First-principles data

Formula & System & Theory & Remark & ²H QCC (C_Q) [MHz] & Electric field gradient asymmetry parameter \\
\hline
In-Ga-Zn oxide (amorphous, 2:1:2 metal atomic ratio) & H atom (neighbours Zn at 1.57 Å (which has 3 O), Zn at 1.74 Å (3 O); nearest O at 2.23 and 2.72 Å) at an O vacancy with one H 3.2 Å away (charge -1; as H on metal; the missing O was bonded to 1 In, 1 Ga and 2 Zn; the metals nearest to the vacant site are Ga at 1.5 Å, In at 1.9 Å, Zn at 2.2 Å, In at 3.0 Å and In at 3.6 Å) & r²SCAN & such values missed their lab check, which had only other elements; a learned potential made the glass; metals trap two of the electrons, and in HSE06 such forms are almost never as stable as charge +1 & 0.066 & 0.58 \\
amorphous indium-zinc oxide (1:2 In:Zn) & H atom (of a hydroxyl; nearest O at 0.976 and 1.99 Å; its O has Zn at 2.07 Å (which has 4 O), Zn at 2.09 Å (4 O), Zn at 2.20 Å (4 O)) at interstitial H (charge -1; as a hydroxyl; nearest metals Zn at 2.5 Å, Zn at 2.6 Å, Zn at 2.6 Å, In at 2.7 Å and In at 2.7 Å) & r²SCAN & such values missed their lab check, which had only other elements; a learned potential made the glass; it may ionize in a larger cell; metals trap two of the electrons, and in HSE06 such forms are almost never as stable as charge +1; includes a lasting rearrangement of the glass & 0.266 & 0.01 \\
In-Ga-Zn oxide (amorphous, 3:2:1 metal atomic ratio) & H atom (neighbours Ga at 1.62 Å (which has 4 O), In at 2.40 Å (5 O); nearest O at 2.51 and 2.51 Å) at an O vacancy holding one H (charge +1; as H on metal; the missing O was bonded to 2 In, 1 Ga and 1 Zn; nearest metals Ga at 1.8 Å, Zn at 2.1 Å, In at 2.2 Å, In at 2.5 Å and In at 3.4 Å) & LAK on r2SCAN geometries & such values missed their lab check, which had only other elements; a learned potential made the glass & 0.068 & 0.10 \\
amorphous indium-zinc oxide (1:5 In:Zn) & H atom (neighbours Zn at 1.74 Å (which has 3 O), In at 2.27 Å (5 O); nearest O at 2.75 and 2.96 Å) at an O vacancy holding one H (charge -1; as H on metal; the missing O was bonded to 1 In and 3 Zn; nearest metals Zn at 1.9 Å, Zn at 2.0 Å, Zn at 2.1 Å, In at 2.6 Å and Zn at 3.1 Å) & r²SCAN & such values missed their lab check, which had only other elements; a learned potential made the glass; metals trap two of the electrons, and in HSE06 such forms are almost never as stable as charge +1 & 0.034 & 0.22 \\
amorphous In-Ga-Zn oxide (In:Ga:Zn = 2:1:3) & H atom (of a hydroxyl; nearest O at 0.988 and 2.54 Å; its O has Zn at 2.05 Å (which has 4 O), In at 2.16 Å (5 O), In at 2.51 Å (6 O); H at 1.59 Å) at two interstitial H from a split H2 (charge 0; as one H on metal and a hydroxyl; the metals nearest to either H are Zn at 1.7 Å, Zn at 1.8 Å, Zn at 2.2 Å, In at 2.6 Å and In at 2.8 Å) & r²SCAN & such values missed their lab check, which had only other elements; a learned potential made the glass & 0.232 & 0.07 \\
In-Ga-Zn oxide (amorphous, 1:4:1 metal atomic ratio) & H atom (neighbours Ga at 1.58 Å (which has 3 O), Ga at 2.11 Å (4 O); nearest O at 2.52 and 2.59 Å) at an O vacancy holding one H (charge +1; as H on metal; the missing O was bonded to 2 Ga and 1 Zn; nearest metals Ga at 1.7 Å, Ga at 2.2 Å, Zn at 2.7 Å, Ga at 2.9 Å and Ga at 3.5 Å) & LAK on r2SCAN geometries & such values missed their lab check, which had only other elements; a learned potential made the glass & 0.083 & 0.08 \\
amorphous In-Ga-Zn oxide (In:Ga:Zn = 10:1:1) & H atom (neighbours Zn at 1.85 Å (which has 5 O), Ga at 1.97 Å (4 O), In at 2.08 Å (5 O); nearest O at 2.44 and 2.48 Å) at interstitial H (charge -1; as H on metal; nearest metals Zn at 1.9 Å, Ga at 2.0 Å, In at 2.1 Å, In at 3.1 Å and In at 3.1 Å) & r²SCAN & such values missed their lab check, which had only other elements; a learned potential made the glass; usually not the lowest form at this charge; the sign means little, as η is near 1 & -0.020 & 0.92 \\
amorphous indium-gallium oxide (2:1 In:Ga) & H atom (neighbours In at 1.89 Å (which has 5 O), In at 1.97 Å (4 O), In at 2.28 Å (5 O); nearest O at 2.36 and 2.37 Å) at interstitial H (charge -1; as H on metal; nearest metals In at 1.9 Å, In at 2.0 Å, In at 2.3 Å, Ga at 3.2 Å and In at 3.3 Å) & LAK on r2SCAN geometries & such values missed their lab check, which had only other elements; a learned potential made the glass; usually not the lowest form at this charge & -0.043 & 0.64 \\
amorphous indium-gallium oxide (1:2 In:Ga) & H atom (neighbours Ga at 1.72 Å (which has 4 O), In at 1.93 Å (5 O); nearest O at 2.49 and 2.56 Å) at interstitial H (charge -1; as H on metal; nearest metals Ga at 1.7 Å, In at 1.9 Å, Ga at 3.0 Å, Ga at 3.3 Å and In at 3.3 Å) & HSE06 on r2SCAN geometries & such values missed their lab check, which had only other elements; a learned potential made the glass; usually not the lowest form at this charge & 0.065 & 0.21 \\
amorphous indium-gallium oxide (1:1 In:Ga) & H atom (neighbours In at 1.80 Å (which has 4 O), In at 2.02 Å (5 O); nearest O at 2.62 and 2.74 Å) at interstitial H (charge -1; as H on metal; nearest metals In at 1.8 Å, In at 2.0 Å, Ga at 3.1 Å, Ga at 3.5 Å and Ga at 3.7 Å) & r²SCAN & such values missed their lab check, which had only other elements; a learned potential made the glass; usually not the lowest form at this charge & 0.076 & 0.03 \\
amorphous gallium-zinc oxide (1:5 Ga:Zn) & H atom (neighbours Zn at 1.61 Å (which has 3 O), Ga at 1.84 Å (4 O); nearest O at 2.44 and 2.51 Å) at an O vacancy holding one H (charge -1; as H on metal; the missing O was bonded to 1 Ga and 3 Zn; nearest metals Ga at 1.6 Å, Zn at 1.8 Å, Zn at 2.1 Å, Zn at 2.7 Å and Ga at 3.2 Å) & r²SCAN & such values missed their lab check, which had only other elements; a learned potential made the glass; metals trap two of the electrons, and in HSE06 such forms are almost never as stable as charge +1 & 0.047 & 0.80 \\
amorphous Ga₂O₃ (a-Ga₂O₃) & H atom (of a hydroxyl; nearest O at 0.976 and 2.21 Å; its O has Ga at 1.88 Å (which has 4 O), Ga at 1.92 Å (4 O)) at an O vacancy holding two H (charge +2; as one H on metal and a hydroxyl; the missing O was bonded to 3 Ga; nearest metals Ga at 1.8 Å, Ga at 1.9 Å, Ga at 2.3 Å, Ga at 3.0 Å and Ga at 3.7 Å) & LAK on r2SCAN geometries & such values missed their lab check, which had only other elements; a learned potential made the glass & 0.263 & 0.09 \\
amorphous indium-zinc oxide (5:1 In:Zn) & H atom (neighbours In at 1.78 Å (which has 3 O), In at 2.29 Å (5 O); nearest O at 2.63 and 2.78 Å) at an O vacancy holding one H (charge +1; as H on metal; the missing O was bonded to 4 In; nearest metals In at 2.0 Å, In at 2.4 Å, In at 2.5 Å, In at 2.7 Å and Zn at 3.1 Å) & HSE06 on r2SCAN geometries & such values missed their lab check, which had only other elements; a learned potential made the glass & 0.049 & 0.25 \\
amorphous Ga-Zn oxide (Ga:Zn = 1:1) & H atom (neighbours Ga at 1.69 Å (which has 2 O), Zn at 1.90 Å (3 O), Zn at 1.90 Å (4 O); nearest O at 2.47 and 2.55 Å) at an O vacancy holding one H (charge -1; as H on metal; the missing O was bonded to 2 Ga and 2 Zn; nearest metals Ga at 1.1 Å, Ga at 1.7 Å, Zn at 2.3 Å, Zn at 2.4 Å and Zn at 3.5 Å) & r²SCAN & such values missed their lab check, which had only other elements; a learned potential made the glass; metals trap two of the electrons & 0.046 & 0.58 \\
amorphous indium-gallium oxide (3:1 In:Ga) & H atom (neighbours Ga at 1.55 Å (which has 3 O), In at 2.28 Å (5 O); nearest O at 2.30 and 2.33 Å) at interstitial H (charge -1; as H on metal; nearest metals Ga at 1.6 Å, In at 2.3 Å, In at 3.0 Å, Ga at 3.4 Å and In at 3.5 Å) & r²SCAN & such values missed their lab check, which had only other elements; a learned potential made the glass; usually not the lowest form at this charge; includes a lasting rearrangement of the glass & 0.070 & 0.27 \\
amorphous gallium-zinc oxide (2:1 Ga:Zn) & H atom (neighbours Ga at 1.56 Å (which has 3 O), Zn at 2.24 Å (3 O); nearest O at 2.64 and 2.70 Å) at an O vacancy holding one H (charge +1; as H on metal; the missing O was bonded to 2 Ga and 1 Zn; nearest metals Ga at 1.8 Å, Zn at 2.1 Å, Ga at 2.7 Å, Ga at 3.6 Å and Ga at 3.6 Å) & HSE06 on r2SCAN geometries & such values missed their lab check, which had only other elements; a learned potential made the glass & 0.074 & 0.16 \\